reaction NH* + O* → OH* + N* on Si-terminated CoSi2(111) precovered with 9.9 N per nm², 1.12 nm² cell by harmonic transition-state theory on RPBE//rev-vdW-DF2 (remark: the surface itself rearranges; the layer rearranges into a higher form than its reference, and a lower one may exist; the program warned about an electronic state; may include a further rebuilding of the surface) => log10 of the reverse rate coefficient in s⁻¹ per surface site at 300 °C, for unit coverages of the reacting species 9.0
a-In₂O₃, In atom (bonded to 6 O; 2.63 Å from the defect) at interstitial H (charge -1; as a hydroxyl; nearest metals In at 2.4 Å, In at 2.6 Å, In at 2.6 Å, In at 2.9 Å and In at 2.9 Å) by HSE06 on r2SCAN geometries (remark: such values missed their lab check, which had only other elements; a learned potential made the glass; it may ionize in a larger cell; metals trap two of the electrons, and in HSE06 such forms are almost never as stable as charge +1; includes a lasting rearrangement of the glass) => ¹¹⁵In NQCC (C_Q) -338 MHz
the reaction 5 Ti(CH3)2Cp2(g) + 3/2 Si3H8(g) → Ti5Si3(s) + 10 CpH(g) + 5 C2H4(g) + 3 H2(g) + 3/2 SiH4(g) by r2SCAN+rVV10//rev-vdW-DF2 (remark: this method missed its lab check, putting depositions too far uphill) => electronic contribution to the reaction energy 9.53 eV, reaction free energy at 200 °C with each gas at 1 bar 0.05 eV, reaction free energy at 300 °C with each gas at 1 bar -1.78 eV, reaction free energy at 400 °C with each gas at 1 bar -3.56 eV
bilayer of α-In2Se3-type Al2Te3 (fourfold side down) in AbBcA CbBaC stacking, sites lettered from the bottom, anions in capitals by rev-vdW-DF2 (remark: not checked against measurements; rough, as the gap is nearly or fully closed) => dipole potential step (upper vacuum relative to lower vacuum) -2070.3 mV, interlayer shear mode frequency in the rigid-layer approximation 12.2 cm⁻¹, layer-breathing mode (LBM) frequency for rigid layers 21.1 cm⁻¹
reaction ScCp2Cl* → Sc(cyclo[CCHCHCHCH])CpCl* + H* on Al/Sc-terminated Al3Sc(111) precovered with 6.9 Cl per nm², 2.03 nm² cell by harmonic transition-state theory on optB88-vdW//rev-vdW-DF2 (remark: the same calculation in rev-vdW-DF2 missed its lab check on clean surfaces' barriers; any barrier to entering the layer is left out; may be too fast, as any rise to the separated fragments isn't counted) => log10(reaction probability per collision from the gas) at 300 °C, site blocking by the layer ignored -4.0
amorphous phase of In-Ga-Zn-O with 4:1:1 cation stoichiometry, O atom (bonded to 2 In, 1 Ga and 1 Zn at 1.83 to 2.33 Å), defect-free, quenched sample 7 by LAK on r2SCAN geometries (remark: such values missed their lab check; a learned potential made the glass) => ¹⁷O quadrupole coupling constant (C_Q) -2.90 MHz
H₂O₂(a) → OOH(a) + H(a) on the Rh(111) surface with a preadsorbed chlorine density of 6.0 atoms/nm², 1.01 nm² cell by RPBE//rev-vdW-DF2 (remark: an adsorbed state may be short-lived) => activation energy (E_a) relative to the adsorbed reactant state 0.85 eV, reverse barrier referenced to the products adsorbed separately 0.34 eV
RuO(CH₂CHCHCH₂)(a) → Ru(CH₂CHCHCH₂)(a) + O(a) on the Ru(101̄5) surface with a preadsorbed oxygen density of 8.9 atoms/nm², 1.35 nm² cell by optB88-vdW//rev-vdW-DF2 (remark: this method puts whole depositions too far uphill; the layer rearranges into a higher form than its reference, and a lower one may exist; the search may have missed a lower arrangement of the layer) => reaction energy with each species adsorbed separately -0.11 eV